Simulation summary

| crystal | space group | method | remark | ω_max(Γ) [1/cm] |
|---|---|---|---|---|
| As2PbSn | #160 | PET-OMat-S+D3(BJ) (machine-learned potential) | without LO-TO splitting | 238 |